Calculated properties

RPBE predicts that interstitially dissolved H at the Σ5 (310)[001] symmetric tilt GB of fcc Cu (one H atom per 0.20 nm² of boundary, pulled along its normal at 0 K with the lateral lattice held, 40-site bicrystal 3.6 Å across at its narrowest with boundaries 12 Å apart, strain counted from the clean bicrystal's length, tension positive) (remark: not fully relaxed) has a normal stress (at 14.25% strain) of 7.5 GPa and a normal stress (at 15% strain) of 7.3 GPa.